Crystal & System & Theory & Remark & A$_{iso}$(²⁹Si) [MHz] & Anisotropic part b of the silicon-29 hyperfine interaction (where A∥ = a + 2b) [MHz] \\
\hline
Si-I & complex of a zinc substitutional and an aluminum substitutional, charge 0, spin 1/2, about Cs symmetry, nucleus: Si with 4 Si at 2.35 to 2.36 Å, 3.8 Å from the atom with the most spin, mean of 2 alike & r2SCAN on HSE06 geometries & the cell is far too small for this state; the isotropic part lacks core polarization & -7.30 & -3.24 \\